HfPt₂S₂Se₄ [Cm]
functional: DFT-LDA
atomic volume: 20.3 A^3/atom

SrTaO₃ [I4/mcm]
functional: r2SCAN meta-GGA
electronic DOS in a window of about ±0.2 eV centered on the Fermi energy: 0.244 states/eV per atom

Sc₂S₃ (discandium trisulfide) [R3̄m]
functional: HSE06+D3
strong optical absorption onset E_onset at 10 μm⁻¹: 3.501 eV
reflectance at 589 nm: 19.71 %
RI at 589 nm: 2.596
optical extinction coefficient at a wavelength of 589 nm: 0.000
RI at 193 nm: 1.996
optical extinction coefficient at a wavelength of 193 nm: 1.609

MgB₂O₄ (magnesium metaborate) [I4/m]
functional: r2SCAN meta-GGA
calculated min. direct gap: 5.813 eV